r²SCAN predicts that LiCu2F4 (No. 227) has an atomic volume of 11.3 Å3/atom.

HSE predicts that BaB2O3F2 (No. 157) has a conduction-band effective mass of 1.35 m_e.

HSE gives TaPd6Bi (No. 123) (remark: without LO-TO splitting) a highest optical phonon frequency at Γ of 209 cm^-1.

r²SCAN gives RaCrS2 (No. 129) (ferromagnetic (100) planes stacked antiferromagnetically) an atomic volume of 25.4 Å3/atom.

TM gives CrRh2Pb (No. 139) (ε_biax = +2% in the (001) plane, all other strains zero) a density of electronic states g(E) within roughly 0.4 eV on either side of the Fermi level of 0.621 states/eV per atom and a maximum local spin moment of 3.113 μ_B.

GGA-PBEsol predicts that hemusite (Cu6SnMoS8) (at a pressure of 2 GPa) has a hole eff. mass (directional harmonic avg.) of 0.380 m_e.

CHGNet 0.3.0 (machine-learned potential) predicts that Pu4As3P (No. 221) ((001) in-plane biaxial strain of +1.5%) has an E_strain of 3.634 meV per atom and a mean in-plane stress σ∥ (positive = tensile) of 1.564 GPa.

WC gives B1 YN a compression modulus of 171 GPa.